Calculated properties

intermediate of the gas-phase ligand exchange YCp3 + AlCl3 → YCp2Cl + AlCpCl2, singlet, with both the old and the new bonds
functional: ωB97X-D3(BJ)
distance between the Y and C atoms whose bond is broken in the reaction: 2.66 Å
Mayer bond index of the Y-C bond that the reaction cleaves: 0.49
distance between the Al and Cl atoms whose bond is broken in the reaction: 2.22 Å
Mayer bond index of the Al-Cl bond that the reaction cleaves: 0.74
Y–Cl distance (bond formed in the reaction): 2.67 Å
yttrium-chlorine bond order from Mayer analysis for the bond that the reaction forms: 0.49